{"formula": "TiBiFe2O6", "sg": "R3, #146", "case": "(0001) plane strained biaxially by +3%, remaining dimensions unchanged", "xc": "CHGNet 0.3.0 (machine-learned potential)", "energy relative to the unstrained cell [meV/atom]": 19.56, "mean in-plane stress, positive in tension [GPa]": 8.340}
{"formula": "Ti2ZrS3Se3", "sg": "P3m1, #156", "case": "under uniaxial strain of +4.5% in the [1-100] direction", "xc": "DFT-LDA", "energy relative to the unstrained cell [meV/atom]": 13.49, "uniaxial stress, positive in tension [GPa]": 4.904}
{"formula": "MnFePd3Ni3", "sg": "Pmm2", "case": "+2.4% uniaxial strain along [001]", "xc": "PET-OMat-S (machine-learned potential)", "energy relative to the unstrained cell [meV/atom]": 2.907, "uniaxial stress, positive in tension [GPa]": 3.018}
{"formula": "SrCaRu2O6", "sg": "Amm2, #38", "case": "under uniaxial strain of +0.8% in the [001] direction", "xc": "DFT (PBEsol)", "energy relative to the unstrained cell [meV/atom]": 0.254, "uniaxial stress, positive in tension [GPa]": 1.280}
{"formula": "TiNbCo4", "sg": "F-43m, #216", "case": "+1.2% (111) biaxial strain", "xc": "DFT (PBEsol)", "remark": "doubtful", "energy relative to the unstrained cell [meV/atom]": 4.351}
{"formula": "Fe5Co4Ni", "sg": "R-3m, #166", "case": "+2.25% (0001) biaxial strain", "xc": "MACE-MPA-0 (machine-learned potential)", "energy relative to the unstrained cell [meV/atom]": 15.29, "mean in-plane stress, positive in tension [GPa]": 9.008}
{"formula": "CSi7", "sg": "R3", "case": "-0.8% biaxial strain in the (0001) plane", "xc": "PET-MAD-S 1.6 (machine-learned potential)", "energy relative to the unstrained cell [meV/atom]": 1.237, "mean in-plane stress, positive in tension [GPa]": -1.603}
{"formula": "Ge2SSe", "sg": "Pmn21, #31", "case": "(010) plane strained biaxially by +3%, remaining dimensions unchanged", "xc": "rev-vdW-DF2", "energy relative to the unstrained cell [meV/atom]": 10.71, "mean in-plane stress, positive in tension [GPa]": 2.489}
{"formula": "Na3Sb (sodium antimonide)", "sg": "Pmm2, #25", "case": "+2.4% axial strain along [010] at fixed cross-section", "xc": "SevenNet-l3i5 (machine-learned potential)", "energy relative to the unstrained cell [meV/atom]": 1.986, "uniaxial stress, positive in tension [GPa]": 0.912}
{"formula": "HfZrS2Se2", "sg": "Pm, #6", "case": "+2.4% axial strain along [010] at fixed cross-section", "xc": "PBE+D3(BJ)", "energy relative to the unstrained cell [meV/atom]": 5.013, "uniaxial stress, positive in tension [GPa]": 2.927}
{"formula": "SnSiC2", "sg": "P-4m2, #115", "case": "(110) plane strained biaxially by +3%, remaining dimensions unchanged", "xc": "PBE+D3", "remark": "doubtful", "energy relative to the unstrained cell [meV/atom]": 27.51, "mean in-plane stress, positive in tension [GPa]": 10.61}
{"formula": "PbSnAs2", "sg": "R3m, #160", "case": "(0001) plane strained biaxially by +1.6%, remaining dimensions unchanged", "xc": "PBE+D3(BJ)", "energy relative to the unstrained cell [meV/atom]": 3.902, "mean in-plane stress, positive in tension [GPa]": 1.249}
{"formula": "Sr2TiMnO6", "sg": "Fm-3m, #225", "case": "-1.2% (001) biaxial strain", "xc": "MACE-MPA-0 (machine-learned potential)", "energy relative to the unstrained cell [meV/atom]": 2.259, "mean in-plane stress, positive in tension [GPa]": -2.949}
{"formula": "Pt2CuAl", "sg": "P4/mmm, #123", "case": "-0.5% (100) biaxial strain", "xc": "EAM (force field)", "energy relative to the unstrained cell [meV/atom]": 0.428, "mean in-plane stress, positive in tension [GPa]": -0.985}
{"formula": "ZrWO5", "sg": "Pm, #6", "case": "(100) plane strained biaxially by -4.5%, remaining dimensions unchanged", "xc": "DFT (PBEsol)", "remark": "doubtful", "energy relative to the unstrained cell [meV/atom]": 51.97}
{"formula": "8H-zinc sulfide", "case": "-1.2% (0001) biaxial strain", "xc": "PET-OMat-S (machine-learned potential)", "energy relative to the unstrained cell [meV/atom]": 2.759, "mean in-plane stress, positive in tension [GPa]": -1.834}
{"formula": "AlN (aluminum nitride)", "case": "atomically thin sheet, strained -0.8% along both in-plane axes", "xc": "rev-vdW-DF2", "energy relative to the unstrained cell [meV/atom]": 3.710, "mean in-plane stress, positive in tension [N/m]": -1.756}
{"formula": "Mn6IrPd", "sg": "P-6m2, #187", "case": "+1.6% axial strain along [0001] at fixed cross-section", "xc": "PET-OMAD-S (machine-learned potential)", "energy relative to the unstrained cell [meV/atom]": 4.480, "uniaxial stress, positive in tension [GPa]": 7.816}
{"formula": "hcp Fe", "sg": "P63/mmc", "case": "+3% uniaxial strain along [11-20], other dimensions held", "xc": "PET-OMAD-S (machine-learned potential)", "energy relative to the unstrained cell [meV/atom]": 13.49, "uniaxial stress, positive in tension [GPa]": 14.00}
{"formula": "Mg3SeTe2", "sg": "P3m1, #156", "case": "(0001) plane strained biaxially by +1%, remaining dimensions unchanged", "xc": "r2SCAN+D4", "energy relative to the unstrained cell [meV/atom]": 1.744, "mean in-plane stress, positive in tension [GPa]": 0.934}
{"formula": "Co3PdB2", "sg": "Fmm2, #42", "case": "+3% axial strain along [001] at fixed cross-section", "xc": "PET-OMat-S (machine-learned potential)", "energy relative to the unstrained cell [meV/atom]": 9.218, "uniaxial stress, positive in tension [GPa]": 9.973}
{"formula": "NaScMn4As4", "sg": "C2/m, #12", "case": "+2% (010) biaxial strain", "xc": "MACE-MPA-0 (machine-learned potential)", "energy relative to the unstrained cell [meV/atom]": 3.395, "mean in-plane stress, positive in tension [GPa]": 1.527}
{"formula": "Al2SnO5", "sg": "Cmcm", "case": "+1.6% biaxial strain in the (001) plane", "xc": "DFT (PBEsol)", "energy relative to the unstrained cell [meV/atom]": 4.942, "mean in-plane stress, positive in tension [GPa]": 4.528}
{"formula": "Cd3Hg2S2Te3", "sg": "Cm, #8", "case": "-1.5% (001) biaxial strain", "xc": "HSE06 hybrid DFT", "remark": "doubtful: it includes the strain energy of another functional's geometry", "energy relative to the unstrained cell [meV/atom]": 10.47}
{"formula": "PbSnSeTe", "sg": "P4/mmm, #123", "case": "under uniaxial strain of +1.5% in the [100] direction", "xc": "AM05", "energy relative to the unstrained cell [meV/atom]": 1.077, "uniaxial stress, positive in tension [GPa]": 0.783}
{"formula": "LaScB2O6", "sg": "R-3, #148", "case": "under uniaxial strain of +0.75% in the [11-20] direction", "xc": "r2SCAN meta-GGA", "energy relative to the unstrained cell [meV/atom]": 0.300, "uniaxial stress, positive in tension [GPa]": 1.214}
{"formula": "CoPtGeSi", "sg": "Pm", "case": "+0.75% biaxial strain in the (001) plane", "xc": "PET-OMat-S (machine-learned potential)", "energy relative to the unstrained cell [meV/atom]": 1.246, "mean in-plane stress, positive in tension [GPa]": 1.837}
{"formula": "Sc3InN4", "sg": "C2/m", "case": "-3% biaxial strain in the (001) plane", "xc": "PET-MAD-S 1.6 (machine-learned potential)", "energy relative to the unstrained cell [meV/atom]": 28.74, "mean in-plane stress, positive in tension [GPa]": -14.08}
{"formula": "cubic cadmium telluride", "case": "under uniaxial strain of -1.6% in the [001] direction", "xc": "PW91", "energy relative to the unstrained cell [meV/atom]": 0.616, "uniaxial stress, positive in tension [GPa]": -0.322}
{"formula": "Si3C2", "sg": "Cm, #8", "case": "under uniaxial strain of -1.6% in the [010] direction", "xc": "MEAM (force field)", "remark": "doubtful: it relaxed to a cell whose proportions differ from the given one's by over 8%", "energy relative to the unstrained cell [meV/atom]": -31.19, "uniaxial stress, positive in tension [GPa]": 3.595}
{"formula": "Ga5P3As2", "sg": "R3m, #160", "case": "under uniaxial strain of +1% in the [0001] direction", "xc": "GFN1-xTB (tight binding)", "energy relative to the unstrained cell [meV/atom]": 0.775, "uniaxial stress, positive in tension [GPa]": 1.071}
{"formula": "GeSiO4", "sg": "Cmmm, #65", "case": "[001], [100] shear strain component = +2.25%", "xc": "MACE-MPA-0+D3(BJ) (machine-learned potential)", "energy relative to the unstrained cell [meV/atom]": 3.046, "shear stress [GPa]": 4.968}